Calculated properties

Calculations on Li3Sc3Ag3Al2Ga [Imm2] (+0.5% biaxial strain in the (001) plane) with PET-MAD-S 1.6 (machine-learned potential) yield an average volume per atom of 17.0 Å³ per atom.